r2SCAN with spin–orbit coupling run on ordered Cd0.5Zn0.5S (Pna2_1), hole carriers finished: highest power factor over relaxation time (with a coefficient of at least 100 microvolt per K, 300 K) = 11 ×10¹⁰ W/(m K² s)
HSE06 with spin–orbit coupling run on CuGeSiP3 (Cm), hole carriers finished: highest power factor over relaxation time (300 K) = 11 ×10¹⁰ W/(m K² s), highest power factor over relaxation time (600 K) = 23 ×10¹⁰ W/(m K² s), highest power factor over relaxation time (900 K) = 34 ×10¹⁰ W/(m K² s)